First-principles data

* Pb2Sn2S3Se [Pm], Al substituting for Sn (next to 4 S and 2 Se), 1 in 8: r2SCAN (remark: doubtful: it includes the strain energy of another functional's geometry) substitution energy -0.46 eV
* Fe$_{3}$Pt$_{13}$ [#38], neutral vacant Pt site (site 1 of 7), 32-site supercell, μ_Fe at the Fe-rich limit: SevenNet-0 (machine-learned potential) formation enthalpy 0.79 eV
* Mg$_{3}$RuPd$_{2}$Sn$_{3}$ (10$\bar{1}$0) surface [#189], 19.7-Å-thick slab: r2SCAN computed band gap 0.00 eV
* SrB$_{2}$S$_{4}$ [#148]: HSE12s computed max. energy gap near E$_{F}$ 3.857 eV, computed energy gap between occupied and unoccupied states 3.857 eV